Crystal & System & Theory & Remark & Heat of reaction at 298 K (ΔH) [eV] \\
\hline
the reaction 2 WOCl4(g) + 3 HCHO(g) → W(s) + WO2Cl2(g) + 3 CO(g) + 6 HCl(g) & - & ωB97M-V with measured sublimation enthalpies & this method missed its lab check & 0.52 \\
reaction Co(iPr-amd)2(g) → Co(s) + 3/2 HiPr-amd(g) + 1/2 CH3CH(CH3)NCCH2(g) + 1/2 CH3CN(g) + 1/4 C2H4(g) & HiPr-amd: N,N'-diisopropylacetamidine, iPr-amd: N,N'-diisopropylacetamidinate & ωB97M(2) with measured sublimation enthalpies & the same calculation in ωB97M-V missed its lab check & 0.83 \\
reaction Pt(CH3)2(CO)2(g) + 2 (CH3)2NNH2(g) → Pt(s) + 2 CH3NCH2(g) + 2 HCN(g) + 2 CO(g) + 5 H2(g) & - & ωB97M(2) with measured sublimation enthalpies & the same calculation in ωB97M-V missed its lab check & 3.21 \\
the reaction MoBr4(g) + 3/2 H2(g) → Mo(s) + 1/2 Br2(g) + 3 HBr(g) & - & ωB97M(2) with measured sublimation enthalpies & the same calculation in ωB97M-V missed its lab check & 0.70 \\
the reaction NiCp2(g) + HCHO(g) → Ni(s) + 2 CpH(g) + CO(g) & - & ωB97M-V with measured sublimation enthalpies & this method missed its lab check & -0.75 \\